amorphous InGaZnO4, Zn atom (bonded to 3 O; to 4 O without the defect; 2.60 Å from the defect) at an O vacancy (charge 0; the missing O was bonded to 1 Ga and 3 Zn; nearest metals Ga at 1.5 Å, Zn at 1.5 Å, Zn at 2.6 Å, Zn at 2.7 Å and Ga at 3.6 Å)
functional: r2SCAN
remark: such values missed their lab check; a learned potential made the glass
electric quadrupole interaction constant C_Q(⁶⁷Zn): 46.9 MHz
quadrupolar asymmetry parameter η<sub>Q</sub>: 0.35